DFT results

Formula, Symmetry, Case, Functional, Remark, Result
SnPtS2Se2, C2/m, -, r²SCAN+rVV10, -, hole mass (harmonic mean over directions) 0.365 m_e
ScYAlN3, Cc, -, GGA-PBE, doubtful, hole mass (harmonic mean over directions) 1.423 m_e
BN, P-6m2, "sheet, 1 layer", GGA-PBE, -, hole mass (harmonic mean over directions) 0.628 m_e
GeP, C2/m, "two-dimensional (2D) nanosheet, 1-layer-thick film", PBE+D3, -, hole mass (harmonic mean over directions) 0.561 m_e
BiSb3Se4Te2, Pm, -, SCAN, -, hole mass (harmonic mean over directions) 0.291 m_e
1T-HfS2, P-3m1, "sheet, 3 layers", optB88-vdW, -, hole mass (harmonic mean over directions) 0.283 m_e
ordered In0.5Ga0.5Se, R3m, -, PBE+D3, -, hole mass (harmonic mean over directions) 0.122 m_e
ordered Hf0.75Zr0.25O2, P1, -, TPSS, -, hole mass (harmonic mean over directions) 1.868 m_e
ordered AlAs0.25P0.25Sb0.5, Pm, -, rSCAN, -, hole mass (harmonic mean over directions) 0.332 m_e
MoSeTe, R3m, "sheet, 2 layers", LDA, -, hole mass (harmonic mean over directions) 1.557 m_e
ordered Mg1.5CdZn0.5BeS4, P2, -, GGA-PBE, doubtful, hole mass (harmonic mean over directions) 0.639 m_e
NaAlSSe, R3m, -, LDA, doubtful, hole mass (harmonic mean over directions) 0.459 m_e
Hf3SeS5, P31m, -, PBE+D3(BJ), -, hole mass (harmonic mean over directions) 0.575 m_e
ordered Sn0.5Ge0.5Se, P2_1/m, "two-dimensional (2D) nanosheet, 2-layer stack", rev-vdW-DF2, -, hole mass (harmonic mean over directions) 0.263 m_e
ordered Al0.75Ga0.25Sb0.25As0.75, R3m, -, GGA-PBEsol, -, hole mass (harmonic mean over directions) 0.158 m_e; shear modulus (Hill average) 36.78 GPa; Young's modulus (Hill average) 93.05 GPa; highest zone-centre vibration of the computed cell 368.2 cm⁻¹; energy of mixing from Al4SbAs3 and Ga4SbAs3 in the P-43m structure 2.932 meV/atom; Poisson's ratio (Hill average) 0.265
CdIn2Se2S2, C2, -, rSCAN, -, hole mass (harmonic mean over directions) 0.404 m_e
Sn2GeSe6, P-31m, "two-dimensional (2D) nanosheet, 1-layer-thick film", GGA-PBE, -, hole mass (harmonic mean over directions) 0.331 m_e
InAlO3, Cm, -, PW91, doubtful, hole mass (harmonic mean over directions) 2.946 m_e
W2S3Se, P2/m, "sheet, 1 layer", GLLB-SC, -, hole mass (harmonic mean over directions) 0.430 m_e
Al2InGa3AsN5, P3, -, GGA-PBEsol, -, hole mass (harmonic mean over directions) 0.693 m_e; shear modulus (Hill average) 80.90 GPa; Young's modulus (Hill average) 206.3 GPa; highest zone-centre vibration of the computed cell 636.2 cm⁻¹; energy of mixing from Al2InGa3As6 and Al2InGa3N6 in the P31m structure 107.2 meV/atom; Poisson's ratio (Hill average) 0.275
NaBiO3, R-3c, -, GGA-PBEsol, -, hole mass (harmonic mean over directions) 8.596 m_e; shear modulus (Hill average) 45.85 GPa; Young's modulus (Hill average) 119.9 GPa; elastic constant C11 195.8 GPa; elastic constant C12 71.54 GPa; elastic constant C13 64.38 GPa
ordered YSc0.5Ga0.5N2, C2/m, -, GGA-PBE, -, hole mass (harmonic mean over directions) 0.490 m_e
Y6Sc4InGaN12, C2/m, -, rev-vdW-DF2, -, hole mass (harmonic mean over directions) 0.423 m_e
TaSbO4F2, I-42m, -, LDA, doubtful, hole mass (harmonic mean over directions) 4.059 m_e